First-principles data

[one-shot HSE06 on r2SCAN+rVV10 orbitals and geometries] unsupported (100) nanosheet comprising 6 cationic layers of orthorhombic Pca21-ZrO2, polar axis c, 1×2 cell, bare surfaces, 1 Ce substituting for Zr per 51 Å² cell, dopants in the second cation layer (remark: the same calculation in r2SCAN+rVV10 missed its lab check; the doped film is only metastable with the dopants in the middle): E(Ce at site) − E(Ce at mid-film), negative if favorable = -0.050 eV per Ce